Calculated properties

## bare (111) face of copper, reaction [C4H8S]H* + RuO4 → [C4H8S]ORuO2(OH)* at a full inhibitor layer of butanethiol (bound by BuSH → C4H9S* + ½ H2; 6.1 per nm²), 1.48 nm² periodic slab model
r2SCAN+rVV10 results
remark: an unconfirmed saddle
H–O distance between the reacting atoms in the transition state: 1.10 Å
C–O distance between the reacting atoms in the transition state: 2.26 Å
C–H distance between the reacting atoms in the transition state: 1.49 Å

## SiOCH, modeled as methylated amorphous SiO₂ with 2.8 Si-CH₃ and 1.4 OH per nm², reaction O-H* + Ru(acac)3 → O-Ru(acac)2* + Hacac (Ru(acac)3 = tris(acetylacetonato)ruthenium) at a full inhibitor layer of (dimethylamino)trimethylsilane (bound by SiMe3(NMe2) + H* → SiC3H9* + C2H7N; 0.7 per nm²), 1.45 nm² periodic slab model
r2SCAN+rVV10 results
remark: an unconfirmed saddle; one patch of a glass that a learned potential made; the slab may have a lower form
reacting H-O distance at the transition state (shorter of two): 1.15 Å
longer reacting H-O distance at the transition state: 1.30 Å
TS Ru–O distance (reacting, shortest of 3): 2.03 Å
reacting ruthenium–oxygen distance at the transition state, longest of 3: 3.72 Å

## bare W(110), reaction [C4H10O3P]H* + Hf(OtBu)4 → [C4H10O3P]Hf(OtBu)3* + tBuOH (Hf(OtBu)4 = tetrakis(tert-butoxo)hafnium) at a full inhibitor layer of butylphosphonic acid (bound by BuPO3H2 → PC4H10O3* + ½ H2; 5.4 per nm²), less one molecule per cell,, 1.48 nm² cell
r2SCAN+rVV10 results
remark: an inhibitor lifts off the surface, over an unknown barrier; an unconfirmed saddle; the reference layer relaxed to a lower form
reacting H-O distance at the transition state (shorter of two): 1.10 Å
longer reacting H-O distance at the transition state: 1.35 Å
reacting Hf-O distance at the transition state (shorter of two): 2.09 Å
longer reacting Hf-O distance at the transition state: 2.39 Å

## amorphous Si₃N₄ with 4.3×10¹⁴ cm⁻² NH₂ and 4.3×10¹⁴ cm⁻² NH, reaction N-H* + MoO2(acac)2 → N-MoO2(acac)* + Hacac (MoO2(acac)2 = bis(acetylacetonato)dioxomolybdenum) at a full inhibitor layer of acetic acid (bound by AcOH + NH2* → C2H3O2* + NH3; 4.3 per nm²), 1.16 nm² periodic slab model
r2SCAN+rVV10 results
remark: an unconfirmed saddle; one patch of a glass that a learned potential made; the slab has a lower form
H–O distance between the reacting atoms in the transition state: 1.20 Å
Mo–N distance between the reacting atoms in the transition state: 2.12 Å
N–H distance between the reacting atoms in the transition state: 1.33 Å
reacting Mo-O distance at the transition state (shorter of two): 2.07 Å
longer reacting Mo-O distance at the transition state: 3.57 Å

## amorphous HfO₂ with 6.7 OH/nm², reaction O-H* + Hf(MeCp)2Me(OMe) → O-Hf(MeCp)2Me* + MeOH (Hf(MeCp)2Me(OMe) = methoxo(methyl)bis(methylcyclopentadienyl)hafnium) at a full inhibitor layer of acetic acid (bound by AcOH + OH* → C2H3O2* + H2O; 6.7 per nm²), less one molecule per cell,, 1.19 nm² periodic slab model
r2SCAN+rVV10 results
remark: a surface atom is drawn up, over an unknown barrier; an unconfirmed saddle; one patch of a glass that a learned potential made
reacting H-O distance at the transition state (shorter of two): 1.15 Å
longer reacting H-O distance at the transition state: 1.26 Å
reacting Hf-O distance at the transition state (shorter of two): 2.24 Å
longer reacting Hf-O distance at the transition state: 2.27 Å

## amorphous Ta₂O₅ with 4.7 OH/nm², reaction O-H* + MoO2Cl2 → O-MoOCl2(OH)* at a full inhibitor layer of bis(dimethylamino)dimethylsilane (bound by SiMe2(NMe2)2 + H* → SiC4H12N* + C2H7N; 3.1 per nm²), less one molecule per cell,, 1.27 nm² periodic slab model
r2SCAN+rVV10 results
remark: one patch of a glass that a learned potential made; other bonds change too; the slab has a lower form
reacting H-O distance at the transition state (shorter of two): 1.18 Å
longer reacting H-O distance at the transition state: 1.25 Å
Mo–O distance between the reacting atoms in the transition state: 2.11 Å

## bare (0001) face of ruthenium, reaction [C5H6O2]H* + HfCp(OMe)3 → [C5H6O2]Hf(C5H5)(OMe)2* + MeOH (HfCp(OMe)3 = (cyclopentadienyl)trimethoxohafnium) at a full inhibitor layer of acetylacetone (enol) (bound by Hacac → C5H7O2* + ½ H2; 2.5 per nm²), 1.57 nm² periodic slab model
r2SCAN+rVV10 results
reacting H-O distance at the transition state (shorter of two): 1.21 Å
longer reacting H-O distance at the transition state: 1.21 Å
reacting Hf-O distance at the transition state (shorter of two): 2.10 Å
longer reacting Hf-O distance at the transition state: 2.28 Å

## wurtzite CoO(0001) with 5.7 bridging OH per nm² (a model of native cobalt oxide), reaction Ru(EtCp)2 → C14H17Ru* + H* (by C-H scission; Ru(EtCp)2 = bis(ethylcyclopentadienyl)ruthenium) at a full inhibitor layer of aniline (bound by aniline + OH* → C6H6N* + H2O; 3.6 per nm²), 1.40 nm² periodic slab model
r2SCAN+rVV10 results
remark: an unconfirmed saddle
H–O distance between the reacting atoms in the transition state: 1.15 Å
C–Co distance between the reacting atoms in the transition state: 2.18 Å
C–H distance between the reacting atoms in the transition state: 1.52 Å
O–Co distance between the reacting atoms in the transition state: 2.75 Å